Calculated properties

Compound & Space group & System & Functional & Remark & Result & experiment \\
\hline
MnKF3 & I4/mcm & point defect Fe_Mn, site fraction 1/8 & AM05 & - & M_tot per cell 1 μ_B; maximum local spin moment 4.479 μ_B & - \\
ordered Hf0.75Zr0.25O2 & I-42m & point defect Sc_Zr, site fraction 1/5 & SevenNet-l3i5 (machine-learned potential) & - & substitution energy E_sub 1.6 eV & - \\
Sr2H3B5O11 & C2 & neutral point defect V_B (site 1 of 3), 42-atom supercell, elemental reference states & r²SCAN & - & E_form 11.0 eV & - \\
Al2BP2As & P3m1 & (11-20) surface, 3.7 Å film & r²SCAN & - & electron affinity 3.9 eV & - \\
thortveitite-type In2Ge2O7 & - & point defect C_O (site 2 of 3), doped with 4.76% carbon & HSE06 & - & calculated maximum gap around the Fermi energy 1.536 eV; calculated energy gap between occupied and unoccupied states 1.536 eV & undoped In2Ge2O7 (C2/m): band gap = 4.43 eV \\
Fr4K2I3Cl3 & P-3m1 & - & TPSS & doubtful: it includes the strain energy of another functional's geometry & enthalpy of mixing ΔH_mix from the P-3m1 end members Fr2KI3 and Fr2KCl3 14.04 meV per atom & - \\
rhombohedral Bi & R-3m & - & r2SCAN+SOC & doubtful & N(E) within ~0.4 eV of EF 0.158 states/eV per atom & - \\
(100)-oriented Zn2SrAs2 surface & I4/mmm & 8.0-Å-thick slab & PET-OMAD-S (machine-learned potential) & - & surface energy γ 0.8 J/m2 & - \\
Mo3Ge4Si2 & C2/m & point defect Ga_Ge (next to 3 Ge, 5 Mo and 2 Si), site fraction 1/12 & PET-OMAD-S (machine-learned potential) & - & substitution energy E_sub -0.1 eV & - \\
(11-20)-oriented TiCaSb2 surface & R3m & 4.0-Å-thick slab & r²SCAN & - & electron affinity 3.8 eV & - \\
(11-20)-oriented Co2RuMo3Si3 surface & P3m1 & 7.9-Å-thick slab & PBEsol & - & vacuum work function 4.5 eV & - \\
ordered Zr0.5Ti0.5Te2 & P2/m & point defect In_Ti, site fraction 1/4 & r2SCAN+D3(BJ) & - & N(E) within ~0.4 eV of EF 0.315 states/eV per atom & - \\